Simulation summary

HSE06 gives Zn substituting for Ag (site 1 of 2) in BaAg2SnSe3Te (space group P1) (1 in 8) a calculated gap between filled and empty levels of 0.000 eV. PBEsol+SOC gives a neutral missing In atom (site 4 of 4) in AlGa2In4P7 (space group R3m, #160) (42-atom cell) (remark: doubtful: the moment doesn't fit the electron count, so bands are partly filled on this k-mesh) a net spin moment of the cell of 1.16 μB, a largest spin moment on one atom of 0.275 μB and a largest orbital moment on one atom, in size of 0.001 μB. PBEsol gives CrThS3(100) surface (space group Pnma, #62) (7.1 Å film) (remark: not the ground state; doubtful: the cells may differ in a second way, such as a distortion that only some of them made, so their differences needn't come from the stated change) a surface energy of 0.85 J/m². SevenNet-0 (machine-learned potential) gives a Mn-on-Nb substitution in NbTa4TiC6 (space group Pmm2, #25) (1 in 4) a substitution energy of 1.97 eV.